Simulation summary

When CaSiO<sub>2</sub>S (space group #99) is calculated with r²SCAN, the density is 3.285 g/cm3, the avg. NN distance r<sub>NN</sub> is 1.978 angstrom, the unit-cell edge length a is 3.475 angstrom, the length of lattice vector c is 5.534 angstrom and the Si-site bond length averaged over the 4 nearest neighbours is 1.805 angstrom.
When Hf<sub>2</sub>B (space group #160) is calculated with r²SCAN, the density is 12.51 g/cm3, the avg. NN distance r<sub>NN</sub> is 2.471 angstrom, the unit-cell edge length a is 3.169 angstrom, the length of lattice vector c is 33.68 angstrom and the mean radius of the first coordination shell around the hafnium site is 2.943 angstrom.
We ran r²SCAN on Na2TeO4 (space group I4/mmm) and found that its density is 4.386 g/cm3, its avg. NN distance r<sub>NN</sub> is 1.985 angstrom, its unit-cell edge length a is 3.875 angstrom, its length of lattice vector c is 11.98 angstrom and its Na-site bond length averaged over the 9 nearest neighbours is 2.674 angstrom. In experiments on Na2TeO4 (orthorhombic, Pbcn), the density is 4.28 g/cm³ (measured density).
When TaNbCo<sub>6</sub>Al<sub>4</sub> (space group #139) is calculated with r²SCAN, the density is 8.396 g/cm3, the avg. NN distance r<sub>NN</sub> is 2.476 angstrom, the unit-cell edge length a is 3.937 angstrom, the length of lattice vector c is 18.77 angstrom, the average distance from Nb to its 12 nearest neighbors is 2.709 angstrom and the average distance from Ta to its 12 nearest neighbors is 2.709 angstrom.
When V2RuNiSn2 (space group I-42d) is calculated with r²SCAN, the density is 7.992 g/cm3, the avg. NN distance r<sub>NN</sub> is 2.513 angstrom, the unit-cell edge length a is 5.928 angstrom, the length of lattice vector c is 11.80 angstrom and the V-site bond length averaged over the 4 nearest neighbours is 2.564 angstrom.
We ran PBEsol on Cs<sub>2</sub>TlGaSe<sub>6</sub> (space group #8) and found that its density is 5.222 g/cm3, its avg. NN distance r<sub>NN</sub> is 2.747 angstrom, its unit-cell edge length a is 12.01 angstrom, its b-axis length is 7.557 angstrom, its length of lattice vector c is 7.205 angstrom and its conventional unit-cell parameter β is 99.53 degrees.
We ran r2SCAN+D3(BJ) on HfH<sub>2</sub>SeS (space group #12) and found that its density is 4.851 g/cm3, its avg. NN distance r<sub>NN</sub> is 1.847 angstrom, its unit-cell edge length a is 18.00 angstrom, its b-axis length is 3.695 angstrom, its length of lattice vector c is 6.388 angstrom and its conventional unit-cell parameter β is 110.0 degrees.
We ran HSE06 on Li<sub>2</sub>RuZnC<sub>6</sub>N<sub>6</sub> (space group #225) and found that its density is 1.883 g/cm3, its avg. NN distance r<sub>NN</sub> is 1.605 angstrom, its unit-cell edge length a is 10.59 angstrom and its Li-site bond length averaged over the 24 nearest neighbours is 3.789 angstrom.